the thermal ALD process Ni(CH2CHCH2)2 → Si2H6 for NiSi on NiSi(010) with mixed Ni/Si termination, axes b < a < c (doses: 10 Pa for 2 s then 100 Pa for 10 s, with 5 s purges) was studied in a mean-field microkinetic model on r2SCAN+rVV10//rev-vdW-DF2 (worse than guessing on published processes) (remark: this model missed its lab check; growth from the precursor alone may be false; the precursor already loosens a ligand as it lands; the model has no sink for the precursor's carbon, so any that stays limits growth; saturation is unsure, as dense layers rebuild the surface; self-limited growth, off the film's composition, with solid C favoured), where its net Ni gain per ALD cycle at a substrate temperature of 200 °C equals 0.24 atoms/nm² and its net Si gain per ALD cycle at a substrate temperature of 200 °C equals 0.47 atoms/nm². Within a mean-field microkinetic model on r2SCAN+rVV10//rev-vdW-DF2 (worse than guessing on published processes), the thermal Ni(dmap)2/Al(CH3)3 ALD process for Ni on Ni(111) (doses: 10 Pa for 2 s then 100 Pa for 10 s, with 5 s purges, dmap: 1-dimethylamino-2-propoxide) (remark: this model missed its lab check; the model has no sink for the precursor's carbon, so any that stays limits growth; the cycles deposit an excess of the co-reactant's metal, with solid C favoured; the co-reactant alone keeps depositing its own metal) is found to have a net Ni gain per ALD cycle at a substrate temperature of 300 °C of 0.00 atoms/nm² and a net Ni gain per ALD cycle at a substrate temperature of 400 °C of 0.00 atoms/nm².